Calculated properties

Within r2SCAN+rVV10, the reaction PHC(CH3)3* → PH* + H* + CH2C(CH3)2(g) (β-hydride elimination; the group's β H atom goes to a surface As atom that is bonded to its site) at two bonded surface atoms (Al-PHC(CH3)3 and As-H) on otherwise clean AlAs(110) (1.36 nm² cell) (remark: not checked against measurements; a lower path may exist) is found to have an activation energy barrier (E_a) of 3.06 eV and a barrier for the back reaction of the adsorbed products of 0.74 eV. Within rev-vdW-DF2, a bilayer of GaSe-type GaInSe2 (Se-In-Ga-Se from the bottom) on SnSe2 in AbC CaaC stacking (sites labeled bottom to top, uppercase for anions and lowercase for cations, strained to the same lattice parameter) (remark: not checked against measurements; sensitive to the choice of valence shells) is found to have an energy relative to AbC AbbA stacking of 87.33 meV per unit cell and a distance from the top atomic plane of the lower layer to the bottom atomic plane of the upper layer of 3.758 Å. The adsorbed product of the step H2O → OH* + H* (H2O dissociates at a bond to H) on bare GaAs(110) surface (θ = 0.74 nm⁻²) was studied in r2SCAN on r2SCAN+rVV10 geometries (remark: the product may have lower forms), where its ΔVL on adsorption with respect to the adsorbate-free substrate equals 0.21 eV. Within r²SCAN, an O atom (bonded to 1 In and 2 Ga; 3.13 Å from the defect) at interstitial H (charge -1; as H on metal; nearest metals In at 1.9 Å, In at 2.3 Å, Ga at 3.0 Å, Ga at 3.1 Å and In at 3.2 Å) in amorphous In-Ga-O with In:Ga = 2:1 (remark: not checked against measurements; a learned potential made the glass; usually not the lowest form at this charge; without the cell's charged background, about 0.2 eV higher per unit of positive charge; with the core hole its sign may differ) is found to have a ΔE_B(O 1s, initial state) with respect to the pristine-film O average of -0.53 eV and an initial-state chemical shift of the O 1s XPS binding energy from the same atom's defect-free value of -0.18 eV. Within RPBE, Ni at the coincidence interface of Rh(111) with N-terminated WC-type TaN(0001) (one solute atom per 1.00 nm², matched at 16:13 surface cells, rotated by 13.9°, TaN strained by 1.5% and 1.5%) (remark: the same calculation in r2SCAN missed its lab check; an idealized interface, with no sites tried inside the TaN; the fracture surfaces are metastable) is found to have a free-surface minus interface segregation energy per solute atom (Rice-Wang, negative = embrittling), with the solute on the TaN fracture surface of 0.38 eV. the third transition state in the aqueous cleavage of the Ge-O bond of Ge(GeH3)(OH)2-OGeH3 (a cluster model of germanium's native oxide) by HF with H3O⁺ (3 further explicit waters, etchant at 1 mol/L, its parts already together, associative path; at this point: Ge-O breaks) was studied in ωB97M-V/SMD//B3LYP-D4, where its Wiberg bond order between the central Ge and the leaving O equals 0.05, its intrinsic atomic orbital (IAO) charge on the Ge center equals 1.39 e and its intrinsic atomic orbital (IAO) charge of the departing oxygen equals -0.87 e. An ordered monolayer of the sulfonic acid C18H38O3S (R-SO3H → RSO3* + H*, R = octadecyl, H* on a surface anion) on bare rutile SnO₂(110) (packing density 2.33 molecules/nm², 1 per supercell) was studied in rev-vdW-DF2 (remark: this kind of calculation missed its lab check; sensitive to the slab's thickness; such changes were mostly too negative), where its work function shift ΔΦ on coating (vacuum-level step, excluding band bending) equals -1.19 eV. Within r2SCAN+rVV10, a 6-atom Al cluster on hydroxylated monoclinic HfO2(-111), with 2.3 terminal OH and 2.3 bridging OH per nm² (lowest heaped or upright form) is found to have a shortest intracluster Al–Al distance of 2.47 Å, a shortest interatomic distance to O in the surface of 1.84 Å, a total Hirshfeld spin moment of the cluster of 0.0 Bohr magnetons and an E_adh, frozen free-cluster reference (positive = bound) of 5.76 eV. An interstitial Ru atom in sellaite (MgF₂) was studied in r2SCAN with HSE06 band edges (remark: a lower state may be missing; an unsure finite-size correction; such peaks were too low in GaN), where its peak emission energy E_em for hole capture at charge +1 (if radiative) equals 2.57 eV. the formation of IrF₅* and F* from IrF₆* on the Al/Ir-terminated IrAl(110) slab with C₂H₅ preadsorbed at a surface density of 3.9 nm⁻² (slab cell with a surface area of 1.02 nm²) was studied in harmonic transition-state theory on RPBE//rev-vdW-DF2 (remark: may be too fast, as any rise to the separated fragments isn't counted), where its log10 of the forward rate constant in s⁻¹ at 200 °C equals 12.4, its log10 of the forward rate constant in s⁻¹ at 300 °C equals 12.4, its log10 of the forward rate constant in s⁻¹ at 400 °C equals 12.5 and its log10 of the probability of reaction per impinging gas molecule at 300 °C, provided the layer does not block it equals 0.0. Within PBEsol ΔSCF on r2SCAN+rVV10 geometries, a Cl atom (in Cl3Hf; bonded to Hf; accepting an H bond from O) of reacted HfCl4 (split into Cl3Hf (on O and Y) and Cl (on Y)) on hydroxylated cubic bixbyite Y₂O₃(111) (3.1 bridging OH/nm²) (θ = 0.52 nm⁻²) (remark: not checked against measurements; other products may be lower) is found to have a Cl 2p3/2 binding energy shift relative to Cl bonded to Hf in gas-phase HfCl₄ of -3.89 eV. Within HISS, interstitial F next to interstitial H in bixbyite In2O3 (Ia-3) (net spin 1 μB at charge +1 and 0 μB at charge 0) (remark: such values missed their lab check) is found to have an effective mode energy in charge state +1, one-dimensional +1/0 configuration coordinate of 25 meV, a lattice relaxation energy in charge state 0, starting from the relaxed structure of charge state +1 of 1.31 eV, a Huang-Rhys parameter for charge state 0, from the relaxed geometry of charge state +1 of 41, an effective mode energy in charge state 0, one-dimensional +1/0 configuration coordinate of 29 meV and an emission FWHM at 0 K for electron capture in charge state +1 of 0.52 eV. Within LAK on r2SCAN geometries, an O atom (bonded to 1 In and 3 Zn; 2.92 Å from the defect) at an O vacancy holding one H (charge -1; as H on metal; the missing O was bonded to 1 In and 3 Zn; nearest metals Zn at 2.2 Å, Zn at 2.2 Å, Zn at 2.2 Å, In at 2.3 Å and Zn at 2.7 Å) in amorphous In-Zn-O with In:Zn = 1:1 (remark: such values missed their lab check; a learned potential made the glass; it may ionize in a larger cell; metals trap two of the electrons, and in HSE06 such forms are almost never as stable as charge +1) is found to have an oxygen-17 quadrupolar coupling C_Q of -1.57 MHz. Within r2SCAN+rVV10//rev-vdW-DF2, the reaction HfBr4* + SiH3* → HfBr3* + SiH3Br* on Si-terminated HfSi(210) (axes b < c < a) (remark: the same calculation in rev-vdW-DF2 missed its lab check; close to its periodic image, so may depend on the cell's size; a lower minimum lies just before the saddle) is found to have a barrier height from the separately adsorbed reactants of 1.44 eV. hexagonal Laves phase YOs₂ was studied in RPBE + Boltzmann transport (remark: the same calculation in r2SCAN missed its lab check; the phonons aren't converged; the lattice has imaginary phonons at 295 K in one or more functionals; the mean free path is too short for Boltzmann transport to be reliable), where its electron-phonon resistivity at 295 K along [100] equals 114 μΩ·cm, its ρ_ph along the c axis at 295 K equals 60.8 μΩ·cm and its ρ_ph,avg at 295 K (average over directions) equals 88.4 μΩ·cm. Within binary-encounter-Bethe (BEB) theory on Hartree-Fock orbitals with an ωB97M-V threshold, gaseous SnH(NMe2) (name: (dimethylamido)hydridotin) (remark: this method missed its lab check) is found to have a maximum total ionisation cross section by electron impact of 12.6 Å². Within r2SCAN+rVV10, the reaction N-H* + AlCl3 → N-AlCl2* + HCl (first ligand exchange) on TiN(111) capped by a complete NH layer occupying the next N layer's sites (in-plane supercell area 0.93 nm²) is found to have a ZPE correction to the activation barrier, relative to the adsorbed state of -0.12 eV, a zero-point energy correction to the transition-state energy relative to the separated reactants of -0.08 eV, a zero-point vibrational energy (ZPVE) correction to the adsorption energy of the reactant before it reacts of 0.04 eV and a zero-point energy correction to the reaction energy from the separated reactants to the separated products of -0.09 eV. Ir on Si's site in TiSi (Pnma) was studied in optB86b-vdW on r2SCAN geometries (remark: not checked against measurements), where its dissolution energy of Ir with elemental bulk Ir and Si as reference states equals 0.81 eV. Within PBEsol, antipolar orthorhombic (Pbca) Hf0.5Zr0.5O2 with N on 3.12% of the anion sites and F on 3.12% of the anion sites (fully relaxed, single Hf₁₆Zr₁₆O₆₀N₂F₂ SQS) (remark: not checked against measurements) is found to have a total energy difference with respect to the polar Pca2_1 polymorph of -12.7 meV per formula unit. Within HSE06, B on Si's site next to O on N's site in Si2N2O (Cmc21) (in its lowest form at each charge) (remark: not checked against measurements) is found to have a donor level (+1/0) above E_v of 0.02 eV, a pressure coefficient of ε(+1/0) − E_V of 7 meV/GPa and a pressure coefficient of the (+1/0) transition level relative to the conduction band, as depth below the CBM of 51 meV/GPa. Within r²SCAN, InAs:Al (F-43m, N_Al = 5.6×10²⁰ cm⁻³, 3.12% of In sites) (periodic doping, neutral charge state, lattice vectors held at pristine r2SCAN+rVV10 values, SOC off) (remark: the same calculation in HSE06 missed its lab check) is found to have a calculated doping-induced band gap change between the host-like band edges of 0.032 eV. A Si atom (bonded to 1 H at 1.70 Å and 4 Si at 2.33 to 2.53 Å; bonded to the added H; 7.9 Å into the Si from the interface) at interstitial H (charge -1; 8.5 Å into the Si from the interface) in a stack of SiO₂/Si(111) stack was studied in r2SCAN ΔSCF on HSE06 geometries (remark: atoms' shifts narrowly missed their lab check; one small model of the interface; the frozen core made Si's shifts 12% too large in test molecules), where its ΔE_B(Si 2p) relative to the same atom in the defect-free system equals -0.51 eV. Within ωB97M-V/C-PCM//B3LYP-D4, the aqueous oxidation of the Si-Si bond of SiF3-SiH2PH2 (a cluster model of phosphorus-doped silicon) by peracetic acid (3 further explicit waters, etchant at 1 mol/L, multistep oxidation) (remark: this method missed its lab check; the change with temperature is unreliable) is found to have a log10(k_Eyring/s⁻¹) per bond at 80 °C with 1 mol/L etchant of 1.0. CH₃OH* dissociation into CH₃* and OH* on Ru(101̄5) with 5.9 preadsorbed C₂H₅ per nm² (slab cell with a surface area of 1.35 nm²) was studied in RPBE//rev-vdW-DF2 (remark: the layer has a lower arrangement that the search missed; the search may have missed a lower arrangement of the layer; the reactant is unbound in this method, so this means little), where its transition-state energy relative to the adsorbed reactant equals 1.85 eV. Au on the Nb site in tetragonal NbAl₃ (I4/mmm, tetragonal) (chemical-potential range limited by precipitation of the pure elements or by vacancies forming spontaneously, without other compounds as competing phases) was studied in r²SCAN (remark: not checked against measurements), where its dissolution energy of Au from bulk Au (Nb-rich) equals 2.22 eV and its dissolution energy of Au from bulk Au (Al-rich) equals 0.29 eV. the aqueous cleavage of the Si-C bond of SiF₃-C₂H₅ (a cluster model of a low-k film, as made or after a plasma) by acid hydrolysis with H₃O⁺ (microsolvated by 3 extra waters, 1 mol/L etchant, associative route) was studied in PBE0-D3(BJ)/SMD//B3LYP-D4 (remark: this method missed its lab check; in ωB97M-V/SMD it lies below a neighboring minimum, so is no barrier from that side; probably too high, as the hydronium must stay beside the bond), where its Gibbs free energy change at 25 °C from the separated reactants to transition state 1 (Si-O bond-forming step) equals 69.8 kJ/mol. An F atom (in ClF2; bonded to Cl; F-Cl 1.73 Å) of reacted ClF3 (split into ClF2 (on O) and F (on Ti)) on bare, unpassivated (101) surface of the anatase polymorph of TiO₂ (θ = 0.86 nm⁻²) was studied in PBEsol ΔSCF on r2SCAN+rVV10 geometries (remark: its lab check passed, but had no case like this; other products may be lower), where its F 1s binding energy (referenced to the vacuum level of the adsorbate-free surface, calibrated to one measured line) equals 689.87 eV. a free-standing (10-10) film of 10 cation layers cut from α (corundum, R-3c) Ga2O3 (indexed on a 5.0 × 5.0 × 13.4 Å cell, with 7 H2O taken up on each face per 67 Å² cell) was studied in r2SCAN+rVV10 (remark: not checked against measurements; some molecules are loosely bound and turn easily; sensitive to the arrangement of H), where its mean bond length of OH with 3 nearest-neighbour cations at the face of higher vacuum energy equals 2.08 Å, its average net Bader charge of OH with 3 cation neighbors at the higher-vacuum-level surface equals -0.67 e, its mean Bader charge of H2O bound to no cations (at the face with the higher vacuum level) equals 0.00 e, its mean d(cation–H₂O) for H₂O bonded to 1 cation on the face with higher E_vac equals 1.96 Å and its mean q_Bader of H₂O bound to 1 cation (face with higher E_vac) equals 0.03 e. Cr on the La site in hexagonal La₂O₃ (spin magnetic moments of 5 and 4 μB in charge states -2 and -3, respectively) was studied in HSE06 (remark: one charge is never the lowest (negative U); the spin is unsure; it has rearranged away from the named sites; such barriers missed their lab check, and real ones can be far lower), where its classical electron trapping barrier from configuration-coordinate potential energy curves, defect charge -2 before capture equals 0.06 eV. Within r2SCAN+rVV10, Fe-doped wurtzite GaN with Fe on 4.17% of cation sites (fully relaxed, single Ga₄₆Fe₂N₄₈ SQS) (remark: not checked against measurements) is found to have a k_t² of 1.6 %. Within HSE06 ΔSCF on r2SCAN geometries, a Ga atom (with a share of the trapped electrons; neighbours O at 1.89, 1.93 and 1.94 Å; nearest metal Zn at 2.47 Å; 1.49 Å from the defect) at an O vacancy (charge 0; the missing O was bonded to 1 Ga and 2 Zn; nearest metals Ga at 1.5 Å, Zn at 1.5 Å, Zn at 2.1 Å, Ga at 3.2 Å and Zn at 3.4 Å) in amorphous Ga-Zn-O with Ga:Zn = 1:2 (remark: not checked against measurements; a learned potential made the glass) is found to have a Ga 2p binding energy relative to the average for gallium in the defect-free film of -0.10 eV. Within RPBE//r2SCAN+rVV10, the reaction O-Hf(NEtMe)3* + H2O → O-Hf(NEtMe)2(OH)* + HNEtMe (co-reactant's ligand exchange; following O-H* + Hf(NEtMe)4 → O-Hf(NEtMe)3* + HNEtMe; the grafted Hf is bonded to two O of the surface) on amorphous InGaZnO₄ with 6.9 OH groups per square nanometer (in-plane supercell area 1.16 nm²) (remark: r2SCAN+rVV10 missed its lab check on barriers; one patch of a glass that a learned potential made; the reference surface relaxed to a lower form) is found to have a transition-state energy relative to the adsorbed state of 0.53 eV, a TS energy vs. separated reactants of 0.23 eV, a barrier for the back reaction of the adsorbed products of 0.95 eV and an overall barrier height, largest energy difference between any state and a later, higher one, counting desorption of 0.53 eV.